crystal & space group & case & theory & remark & result & measured \\
\hline
MgCd₂Se₃ & P6₃mc & - & ωB97X & - & computed E_g (direct) 6.248 eV & - \\
CsOsF₆ & R3̄m & in the FrOsF₆ lattice & RS-DDH & - & total magnetic moment per atom 0.4 μ_B/atom & - \\
CsRb₂P & Fm3̄m & - & DFT-r2SCAN & - & E_f -0.3 eV atom⁻¹ & - \\
Hg₃ZnSTe₃ & R3m & +2.4% biaxial strain in (112̄0), no Poisson relaxation & DFT-HSE06 & - & computed energy gap 0.4 eV & - \\
RbTaOBr₄ & C2 & - & HSE06+D3(BJ) & - & E_f -1.8 eV atom⁻¹ & - \\
ordered In₀.₄Ga₀.₆As & I4̄m2 & - & DFT-PBEsol & - & frequency of the lowest Γ-point optical mode (negative values denote imaginary frequencies) 42.84 cm⁻¹ & - \\
MgGa2S4 & Cmcm & - & rMS-RPBEl & - & CBM effective mass 0.26 m_e & - \\
Ti₂Au₃ & C2/m & - & DFT-r2SCAN & - & lattice parameter a 9.110 angstrom; b lattice parameter 4.028 angstrom; unit-cell parameter c 6.476 angstrom; density ρ 13.49 g/cc; mean nearest-neighbor separation 2.829 angstrom; β (conventional cell) 134.6 degrees & - \\
HfSn₃O₈ & C222 & - & ωB97X & - & computed energy gap 9.2 eV & - \\
Cs2MgC2O6 & R-3m & - & DFT-PBEsol & - & computed E_g (direct) 3.933 eV & - \\
MgAg₅ & F4̄3m & - & MACE-MPA-0 (machine-learned potential) & - & aggregate compressional wave velocity V_P 3.556 km s⁻¹; aggregate shear-wave velocity V_S 1.718 km s⁻¹; Debye temperature Θ_D from the average sound velocity 212.9 K & - \\
hexagonal Mg₃BN₃ & - & (112̄0) plane strained biaxially by +1% & RS-DDH & - & computed E_g (direct) 3.237 eV & - \\
NiCu₂In₄ & R3̄m & (0001) plane strained biaxially by +3% & LDA (VWN) & - & computed energy gap 0.0 eV & - \\
NaCl-type HgO & - & - & DFT-PBEsol & - & electronic density of states near the Fermi level (within about 0.4 eV) 0.365 states/eV per atom; maximum zone-centre vibrational frequency of the computational cell 308.1 cm⁻¹ & - \\
Y₂SeS₂ & C2/m & - & DFT (LDA) & - & hole eff. mass (directional harmonic avg.) 0.504 m_e & - \\
MgNaAgSnS₄ & I4̄ & - & DFT-HSE06 & - & average volume per atom 25 Å3/atom & - \\
Mg₂La₃Ga & Cmmm & - & PET-OMat-S (machine-learned potential) & - & average volume per atom 30 Å3/atom & - \\
CoIr7 & Fm-3m & - & DFT-HSE06 & - & average volume per atom 14 Å3/atom & - \\
NaCl-type HfC & - & +0.5% uniaxial strain parallel to [110] & DFT-HSE06 & without LO-TO splitting & highest Γ-point phonon frequency 426 cm⁻¹ & - \\
Hf₂VS₂Se₄ & P3m1 & - & DFT (LDA) & doubtful: it includes the strain energy of another functional's geometry & E_f -1.2 eV atom⁻¹ & - \\
Cu₂ZnI₄ & P4̄2m & - & DFT (LDA) & - & C13 27.98 GPa; C33 44.85 GPa; C44 22.85 GPa; ν_VRH 0.300; aggregate compressional wave velocity V_P 3.063 km s⁻¹; aggregate shear-wave velocity V_S 1.637 km s⁻¹ & - \\
Zr2VFe3 & R-3m & at 4 GPa & optB88-vdW+SOC & doubtful & electronic density of states near the Fermi level (within about 0.2 eV) 1.163 states/eV per atom; largest local spin magnetic moment μ_spin 1.284 μ_B; largest magnitude of the atomic orbital moment μ_L 0.050 μ_B & - \\
Pd₂P & Fm3̄m & - & DFT-PBEsol & - & E_f -0.5 eV atom⁻¹ & - \\
Bi₂S₂Se & R3m & - & r²SCAN+rVV10 & - & average volume per atom 27 Å3/atom & - \\
Cr2AlB & P63/mmc & +0.8% uniaxial strain along [11-20] & HLE17 & - & electronic density of states near the Fermi level (within about 0.2 eV) 0.857 states/eV per atom & - \\
VRhIn & P4/nmm & - & DFT-PBEsol & - & maximum zone-centre vibrational frequency of the computational cell 309.1 cm⁻¹ & - \\
TaTi3S4Se4 & P3m1 & - & rVV10 & - & bulk modulus B_0 46 GPa & - \\
PbRuTeO6 & P312 & +1% biaxial strain in the (0001) plane & SevenNet-0 (machine-learned potential) & - & average volume per atom 15 Å3/atom & - \\
zinc blende InSb & - & +3.6% uniaxial strain parallel to [110] & GAM & - & E_strained − E_unstrained 6.729 meV atom⁻¹; σ (uniaxial, tension positive) 1.582 GPa & - \\
V2Pd3 & I4/mmm & - & DFT-r2SCAN & - & average volume per atom 14 Å3/atom & - \\
cubic ZnSe & - & +4.5% uniaxial deformation along [110], cell otherwise fixed & DFT-r2SCAN & - & computed energy gap 1.6 eV & unstrained ZnSe (zincblende, F-43m): band gap 2.7 eV (298 K) \\
RuAuZnSn & F4̄3m & - & HSEsol & doubtful: differences from other cells or methods may come from unequal k-meshes, smearings or other settings; without LO-TO splitting & highest Γ-point phonon frequency 170 cm⁻¹ & - \\